{"compound": "a single Fe adatom at a close-packed step of Ir(100)", "method": "PBEsol", "ΔE(terrace → step foot) [eV]": -0.274}
{"compound": "a single Mg adatom at an A step (with a square microfacet) of Al(111)", "method": "r²SCAN+rVV10", "ΔE(terrace → step foot) [eV]": -0.785}
{"compound": "isolated In adatom at a close-packed step edge of Ag(100)", "method": "r²SCAN+rVV10", "ΔE(terrace → step foot) [eV]": -0.313}
{"compound": "isolated Mn adatom at a close-packed step edge of Rh(100)", "method": "r²SCAN+rVV10", "remark": "the program warned about an electronic state; the slab's magnetism may be an artefact", "ΔE(terrace → step foot) [eV]": -0.423}